TlHSnF₆ in P1, neutral Va_Tl center, 36-atom host supercell | optPBE-vdW | net spin magnetic moment per cell 1 Bohr magnetons | largest on-site spin moment 0.429 Bohr magnetons